Calculated properties

Formula; System; Method; Remark; d(O–C) [Å]; d(O–Hf) [Å]; H···A hydrogen-bond length (accepted from O) [Å]; Vertical distance above the highest heavy atom of the adsorbate-free surface [Å]
hydroxyl-covered monoclinic ZrO2(-111) with a bridging OH density of 4.5 × 10¹⁴ cm⁻²; "O atom (bonded to C and Hf; accepting an H bond from O; one of 2 alike) of intact adsorbed Hf(OMe)4, coverage 0.75 per nm²"; r2SCAN+rVV10; a bond of the surface opens; 1.41; 2.02; 1.80; 1.4